DFT results

When Be₁₅SiB₂C₆ (Imm2) is calculated with DFT-r2SCAN, the modulus of rigidity (G) is 218 GPa and the Young's modulus of elasticity is 475 GPa.
When HfGdLiO₄ (P4/nmm) is calculated with DFT-r2SCAN, the largest atom-resolved magnetic moment is 6.85 μB, the magnetization is 0.00 T and the energy change from FM to the most stable non-FM ordering is -4 meV per magnetic atom.
We ran r2SCAN+D3 on (C₂H₅ON)(As₄O₆) (P1̄) (species: CO2, start: crystal) (remark: the crystal is unstable) and found that its average E_des (full CO₂ desorption) is -0.20 eV per molecule.
When AlMn₃LiO₈ (R3̄m) is calculated with DFT-r2SCAN, the B is 130 GPa, the modulus of rigidity (G) is 88 GPa and the Young's modulus of elasticity is 215 GPa.